Simulation summary

| formula | space group | case | method | remark | E_surf [J/m2] |
|---|---|---|---|---|---|
| double perovskite Ba2MgWO6 | Fm-3m | (210) surface | PBEsol | - | 1.17 |
| InSbSe | Pnma | (101) surface | r²SCAN+rVV10 | - | 0.48 |
| VTiO4(011) surface | No. 20 | - | r²SCAN+U+rVV10 | - | 1.14 |
| Ir3Co(111) surface | No. 139 | - | r2SCAN | - | 2.72 |
| Ni3LaGe2(10-12) surface | No. 194 | treated as non-magnetic | r2SCAN | - | 1.49 |
| VSCl(100) surface | No. 12 | - | r²SCAN+rVV10 | - | 0.14 |
| TiNb5C5 | C2/m | (101) surface | r2SCAN | - | 1.91 |
| TiHfN2(110) surface | No. 123 | - | r2SCAN | - | 1.55 |
| orthorhombic VCaO3(110) surface | - | - | r2SCAN | perhaps lowered by a distortion | 1.02 |
| CdZnGe2As4 | I-4 | (103) surface | r²SCAN+rVV10 | - | 0.82 |
| FeZrSb(331) surface | No. 216 | - | r2SCAN | - | 1.49 |
| Y2Ge(11-21) surface | No. 189 | - | r2SCAN | - | 1.11 |
| PbTi3C2(10-10) surface | No. 194 | - | r2SCAN | - | 1.73 |
| CdZnSi2As4 | I-4 | (102) surface | r²SCAN+rVV10 | - | 0.85 |
| wolframite-type manganese molybdate(11-1) surface | - | - | r²SCAN+U | - | 0.69 |
| AcS(100) surface | No. 225 | - | r2SCAN | - | 0.63 |
| ScIn2 | Cmmm | (110) surface | r2SCAN | - | 1.05 |
| PtTiSi(210) surface | No. 62 | - | r2SCAN | - | 1.89 |
| Sn2Ni2Sm(011) surface | No. 11 | treated as non-magnetic | r2SCAN | perhaps lowered by a distortion | 1.26 |
| AlTa(110) surface | No. 65 | - | r2SCAN | - | 2.46 |
| SnGa4Sb2Te(132) surface | No. 82 | - | r²SCAN+rVV10 | - | 0.71 |
| GdCa2O3(10-12) surface | No. 164 | - | r²SCAN+rVV10 | - | 0.94 |
| HfCoAs | Pnma | (101) surface, no spin | r2SCAN | - | 1.83 |
| WSrN3(010) surface | No. 1 | - | r2SCAN | may be polar | 1.22 |